Computed values

## InNb$_3$Te$_3$ (P2$_1$/m)
r²SCAN+rVV10 results
V$_{zz}$ at the In nucleus: -2.34 ×10²¹ V/m²
EFG asymmetry (In): 0.01
In quadrupolar coupling constant C$_Q$ (absolute value): 43.6 MHz
highest NQR transition frequency for In: 7.27 MHz

## RbPbIO$_6$ (P6$_3$22)
r²SCAN results
V$_{zz}$ at the Rb nucleus: -4.98 ×10²¹ V/m²
EFG asymmetry (Rb): 0.00
Rb quadrupolar coupling constant C$_Q$ (absolute value): 16.1 MHz
highest NQR transition frequency for Rb: 8.04 MHz
V$_{zz}$ at the Pb nucleus: 18.1 ×10²¹ V/m²
EFG asymmetry (Pb): 0.00